Simulation summary

- AlEt3 adsorbed on a free monolayer of MoS2, molecular adsorbate, areal density 0.72 nm⁻²: RPBE-D3//r²SCAN+rVV10 (remark: not checked against measurements; counts from the monomer, though the vapour can be largely dimers) adsorption energy, defined as E(adsorbate/surface) − E(surface) − E(free adsorbate) -0.83 eV
- decomposition of surface-bound CH₃C(CH)CH₂ to surface-bound CH₃C(CH)CH and hydrogen adatom on W(110): rev-vdW-DF2 (remark: this method missed its lab check) forward activation barrier from the adsorbed reactant 0.33 eV
- the aqueous cleavage of the Sn-O bond of Sn(OH)3-OSn(OH)3 (a cluster model of SnO2) by H3PO4, 3 further explicit waters, etchant at 1 mol/L, a path on which the metal first binds the new group: LC-ωPBE-D3(BJ)/SMD//B3LYP-D4 (remark: this method missed its lab check; rough, as its top isn't a saddle; the metal has fewer neighbors than in many solids, so may react far more easily than its film; the metal may hold too few waters; ωB97M-V's barriers on metals are below measured ones; forms with a further bridge, which can be much lower, were left out) ΔG‡(25 °C, largest rise from reactants or any earlier minimum) 44.5 kJ/mol, lg(k/s⁻¹) per bond from Eyring theory at 25 °C and c(etchant) = 1 mol/L 5.0
- the gas-phase protolysis AlCl3 + HI → AlCl2I + HCl: CCSD(T)//ωB97X-D3(BJ) enthalpy change from reactants to products at 298 K 10.7 kJ/mol
- amorphous oxide of Ga and Zn in the atomic ratio 5:1, O atom (bonded to 2 Ga and 1 Zn; 2.77 Å from the defect) at an O vacancy holding one H (charge +1; as H on metal; the missing O was bonded to 2 Ga and 2 Zn; nearest metals Ga at 1.9 Å, Zn at 2.0 Å, Zn at 2.3 Å, Ga at 2.4 Å and Ga at 3.2 Å): r²SCAN (remark: such values missed their lab check; a learned potential made the glass) ¹⁷O QCC (C_Q) 5.76 MHz, EFG asymmetry parameter η 0.51
- SiO₂/4H-SiC(11̄00) interface, O atom (bonded to 1 H at 0.98 Å and 1 Si at 1.61 Å with an angle of 109°; bonded to the added H; 1.3 Å into the amorphous SiO2 from the interface) at interstitial H (charge -1; 0.6 Å into the amorphous SiO2 from the interface) in a stack: HSE06 ΔSCF (remark: atoms' shifts narrowly missed their lab check; one small model of the interface; the H stays a proton, with its electrons on the stack's own atoms) EB(O 1s, with defect) − EB(O 1s, same atom without defect) -1.18 eV
- non-crystalline SiO₂ with 1 mol of OH per 6 mol of Si (simulation cell Si₃₆O₇₅H₆), one N2 molecule, diffusion bottleneck of a single cell, in an Si10O10 ring, centered 2.31 Å from the closest atom of the guest-free glass, closest contact d(N–O) = 2.62 Å: r²SCAN+rVV10 (remark: the glass is a bond-switching model; the top is approximate, as no saddle converged) distance covered in the barrier-crossing hop 3.9 Å, maximum net displacement of a glass atom in the jump over the barrier 0.7 Å, single-jump Ea from the less stable side (coarser settings) 0.21 eV, single-hop migration barrier from the deeper site (coarser settings) 0.26 eV
- gaseous WF4Cl, name: chlorotetrafluorotungsten: ωB97M-V//ωB97X-D3(BJ) (remark: not checked against measurements) vertical ionization energy 9.47 eV, IP_ad 9.00 eV, vertical first electron affinity 1.82 eV, electron affinity (adiabatic) 2.68 eV, anion vertical electron detachment energy (VEDE) 3.30 eV
- As DB [one Al, one Ga, one In back-bonded] near the Al₂O₃/As-terminated In₀.₅Ga₀.₅As(001) interface, 1.0 Å into the In0.5Ga0.5As from interface 2, the lower As-terminated (001) face of In0.5Ga0.5As against Al2O3, total charge 0, reaction: As-H → bare As + H in a nearby bond: HISS (remark: one path at one site in one model; the bonds that change differ from those named; an end point may not be fully relaxed; the path dips below its end; the products have a lower arrangement; not checked against measurements) energy of the final state relative to the initial state 0.64 eV
- *RuO(OH) → *RuO₂ + *H on RuAl(100) (Al-terminated): RPBE//rev-vdW-DF2 forward activation barrier from the adsorbed reactant 1.11 eV
- gaseous hafnium tetrafluoride (HfF4), F atom (bonded to Hf; one of 4 alike), isolated gas-phase molecule: HSE06 ΔSCF on r²SCAN+rVV10 geometries (remark: its lab check passed, but lacked some of these elements) fluorine 1s ionisation energy referred to the vacuum level and calibrated against one measured line 692.60 eV, F 1s BE shift (reference: F attached to H in HF vapor) -1.71 eV
- OH⁻-mediated Al–Sb bond scission in the AlSb model cluster Al(OH)₂(H₂O)-SbH₂ in water, reactants plus 3 explicit H2O, etchant conc. 1 M, hydrolysis route: ωB97M-V/SMD//B3LYP-D4 (remark: this method missed its lab check; includes the metal's uptake of water; the metal may hold too few waters) reactant-complex free energy at 25 °C, referenced to the free reactants -63.7 kJ/mol, Gibbs energy of the first transition state relative to the separated reactants (Al-Sb breaks, 25 °C) -60.6 kJ/mol, Gibbs energy of the intermediate relative to the separated reactants (with the bond broken and no new group other than water on the metal, 25 °C) -72.9 kJ/mol, ΔG‡(TS2, H transfer) measured from the separated reactants at 25 °C -62.1 kJ/mol, free energy of the product complex with respect to the isolated reactants at 25 °C -135.7 kJ/mol
- SiN* ⟶ N* + Si* dissociation on the Si-terminated (110) facet of Mo₃Si: rev-vdW-DF2 (remark: this method missed its lab check) forward activation barrier from the adsorbed reactant 0.76 eV
- gaseous Co(MeCp)2: ωB97M-V//PBE0-D3(BJ) (remark: a ground state's spin is unsure) energy of the quartet relative to the doublet 18.7 kJ/mol
- alpha-Si₃N₄, substitutional iridium on the silicon site (IrSi), Wyckoff position 6c, coordinated by 4 N at an average distance of 1.74 Å: G₀W₀@r²SCAN + r²SCAN relaxation energies (remark: spin-orbit coupling matters here, and is left out; less sure for a partly filled d or f shell; the host's gap may be too narrow; not converged with the cell's size; not checked against measurements) (0/+) charge transition level above the VBM 2.43 eV, acceptor ionization energy (-/0) 3.60 eV
- Si, nitrogen-indium pair (NSi–InSi), minimum-energy configuration at every charge state: DD-r²SCAN lowest principal elastic dipole moment at charge 0 (positive sign: defect expands the lattice) -9.6 eV, median of the three elastic dipole tensor eigenvalues for the defect with charge 0 (positive when the crystal tends to expand) -9.6 eV, largest principal value of the elastic dipole tensor in charge state 0 (positive for lattice expansion) -6.3 eV
- homogeneous gas-phase protolytic reaction between Zn(C₂H₅)₂ and N₂H₄ producing Zn(NH₂NH)(C₂H₅) and C₂H₆: transition-state theory with Eckart tunneling on r²SCAN-D4//ωB97X-D3(BJ) (remark: the same calculation in ωB97M-V missed its lab check on rates) log10(k∞/cm³ molecule⁻¹ s⁻¹) at 100 °C -24.8, log10(k∞/cm³ molecule⁻¹ s⁻¹) at 200 °C -22.8, log10(k∞/cm³ molecule⁻¹ s⁻¹) at 300 °C -21.3, log10(k∞/cm³ molecule⁻¹ s⁻¹) at 400 °C -20.3
- Cl substituting for Ni at the metastable form of the coincidence interface of Si-terminated NiSi2(111) with N-terminated TiN(111), area per solute 0.88 nm², supercell with 7:12 surface cells, rotation angle 10.9°, in-plane strains in TiN of -2.8% and -2.8%: RPBE (remark: not checked against measurements; an idealized interface, with no sites tried inside the TiN; the clean interface may be only metastable; the solute relaxes over 1 Å off that site) minimum segregation energy over all sites, relative to a substitutional site in bulk NiSi₂ (negative if bound) -3.80 eV
- aluminum-doped SiGe (F-43m) with a dopant concentration of 7.3×10²⁰ atoms/cm³ (3.12% of the silicon replaced), ordered-alloy model without spin-orbit coupling, periodic arrangement of neutral dopant atoms, undoped bulk r2SCAN cell dimensions: LAK on r²SCAN geometries (remark: not checked against measurements) free-hole density normalized to the dopant density (p/N_dop) 1
- monoclinic InGaZnO₄ [P2/m], vacancy-vacancy pair (VO–VGa), ordered cation arrangement, O site bonded to 2 Ga and 2 Zn at 1.99 Å on average, net magnetization 1 μB (q = 0), 0 μB (q = -1): r²SCAN configuration coordinate displacement ΔQ for the 0/-1 transition 1.18 amu^½ Å, maximum displacement of any atom between the q = 0 and q = -1 geometries 0.07 Å
- otherwise H-covered 4H-SiC(000-1) with bilayer steps, reaction NH3(g) → NH2* + H* (dissociative adsorption; NH2 goes to the Si atom and H to the C atom) at an atom of a step's edge and a top atom bonded to it (bare Si and bare C), 2.62 nm² cell: r²SCAN+rVV10 N-Si internuclear distance across the new bond in the optimized product structure 1.72 Å, H-C internuclear distance across the new bond in the optimized product structure 1.10 Å
- OH-terminated amorphous HfO₂ (6.7 OH nm⁻²), reaction O-[C3H9Si]* + Ru(EtCp)2 → O-Ru(EtCp)* + [C3H9Si]EtCp (Ru(EtCp)2 = bis(ethylcyclopentadienyl)ruthenium) at a full inhibitor layer of (dimethylamino)trimethylsilane (bound by SiMe3(NMe2) + H* → SiC3H9* + C2H7N; 2.5 per nm²), less one molecule per cell,, 1.19 nm² supercell: HSE06-D3(BJ)//r²SCAN+rVV10 (remark: not checked against measurements; a higher saddle may lie on the way; an unconfirmed saddle; one patch of a glass that a learned potential made) ETS relative to the separated reactants 3.57 eV, Ea from the adsorbed state 4.82 eV
- amorphous oxide of In and Ga in the atomic ratio 1:5, Ga atom (neighbours O at 1.81, 1.85, 1.87 and 1.89 Å; nearest metal Ga at 3.10 Å; 4.29 Å from the defect) at an O vacancy (charge +1; the missing O was bonded to 4 Ga; nearest metals Ga at 1.9 Å, Ga at 2.1 Å, Ga at 2.4 Å, Ga at 2.4 Å and Ga at 3.2 Å): LAK on r²SCAN geometries (remark: not checked against measurements; a learned potential made the glass; the isotropic part lacks core polarization; this form is never the stable one in HSE06) isotropic component of the ⁶⁹Ga hyperfine coupling tensor 92.0 MHz, ⁶⁹Ga principal HFCC (smallest in magnitude) 88.0 MHz, ⁶⁹Ga hyperfine principal value (intermediate in magnitude) 89.0 MHz, largest-magnitude principal value of the ⁶⁹Ga hyperfine tensor 98.0 MHz
- gas-phase reaction Cu(nacnac)(C2H4) → Cu(nacnac) + C2H4, nacnac: N,N'-dimethyl-2,4-pentanediiminato: a collision-limit estimate on CCSD(T)//PBE0-D3(BJ) (remark: not checked against measurements) log10 of an upper bound on the high-pressure rate constant in s⁻¹ at 200 °C 3.5, log10 of an upper bound on the high-pressure rate constant in s⁻¹ at 300 °C 6.1, log10 of an upper bound on the high-pressure rate constant in s⁻¹ at 400 °C 7.9
- Ru(0001)/a-Al₂O₃/Ru(0001), Al atom (bonded to 4 O at 1.74 to 1.90 Å and 1 Ru at 3.08 Å; 2.4 Å into the amorphous Al2O3 from the electrode's outer plane) in a stack: r²SCAN (remark: one small model of the interface; the stack has a lower, rebuilt form) Bader partial charge q of aluminum (ground state) 2.54 e, change in the atom's electron count on creating its core hole, for bands within about 1 eV of the Fermi level 0.04
- gas-phase reaction MoO2Br2 → MoOBr2 + O: CCSD(T)//PBE0-D3(BJ) (remark: not checked against measurements) molar enthalpy of reaction at 298 K 587.4 kJ/mol
- dissociation step *CHCHCHCHC → *CHCHCHC + *CH on the (0001) facet of Ru: optB88-vdW//rev-vdW-DF2 (remark: the same calculation in rev-vdW-DF2 missed its lab check) forward activation barrier from the adsorbed reactant 1.13 eV
- homogeneous gas-phase protolytic reaction between WF₆ and H₂O₂ producing W(OOH)F₅ and HF: ωB97M-V//ωB97X-D3(BJ) Eckart tunneling correction factor for the highest transition state at 100 °C 1, Eckart tunneling correction factor for the highest transition state at 200 °C 1, Eckart tunneling correction factor for the highest transition state at 300 °C 1, Eckart tunneling correction factor for the highest transition state at 400 °C 1
- gas-phase reaction W(SiMe3)F5 → WF5 + SiMe3: ωB97M-V//PBE0-D3(BJ) (remark: not checked against measurements) BDE_298 189.6 kJ/mol, ΔG_rxn at 298 K and 1 bar 132 kJ/mol, ΔG_rxn at 500 K and 1 bar 91 kJ/mol, ΔG_rxn at 700 K and 1 bar 52 kJ/mol
- Mo_2 cluster on α-cristobalite SiO₂(101) (2.4 OSiMe3/nm², 2.4 OH/nm²), non-reacted adsorption configuration: HSE06+D3(BJ)//r²SCAN+rVV10 (remark: the same calculation in r2SCAN+rVV10 missed its lab check; an atom lies within the surface; may include a change of the surface itself; rests on an intact structure that is metastable against reacting with the surface) energy of the heaped or upright form less the flat-lying form -0.11 eV
- cubic ZrN [Fm3̄m], free-standing 1.83 nm thick (100) film, 8 monolayers, 300 K, transport along [001]: RPBE on rescaled r²SCAN geometries (remark: not checked against measurements) width-normalized ballistic conductance at ΔEF = -0.2 eV 21.3 G₀/nm, width-normalized ballistic conductance at ΔEF = -0.1 eV 21.6 G₀/nm, width-normalized ballistic conductance at ΔEF = +0.1 eV 22.4 G₀/nm, width-normalized ballistic conductance at ΔEF = +0.2 eV 23.4 G₀/nm
- a free-standing (101) film of 8 cation layers cut from polar orthorhombic (Pca21) ZrO2, polar axis c, with 1 × (O replaced by N on the positive face and O replaced by F on the negative face) per 37 Å² cell: r²SCAN+rVV10 (remark: not checked against measurements) interlayer spacing between cation layers 7 and 8 (numbered from the positively polarized surface) 1.654 Å